At the HSE06 hybrid DFT level, V_Ga near the interface of pseudomorphic Al0.5Ga0.5N on GaN(0001) (GaN (000-1) N-face against Al0.5Ga0.5N, interface 2, 3.5 Å into Al0.5Ga0.5N, site bonded to 4 N) (remark: one site in one model; this method missed its lab check) shows an isotropic 14N hyperfine splitting constant of the atom bearing the most spin density, in the 0 charge state of 10.4 MHz. According to HSE06 hybrid DFT, N-on-O substitution near the SiO2/polar GaN interfaces (interface 1, GaN (0001) (Ga face)/amorphous SiO2, d = 1.3 Å into the SiO2, site bonded to 1 Ga + 1 Si atoms) (remark: one site in one model; this method missed its lab check) has an isotropic 14N hyperfine splitting constant of the atom bearing the most spin density, in the +1 charge state of 27.2 MHz.